ordered Zr0.5Ti0.5B2 (space group #191), periodic 2/2 multilayer | HSE06 | computed band gap 0.00 eV
ordered Mg0.4Cd0.2Hg0.2Zn0.2Se (space group #8), at the lattice parameters of Mg2CdHgZnS5 | r2SCAN | mean electronic relative permittivity 5.920 | long-wavelength refractive index (mean over directions) 2.433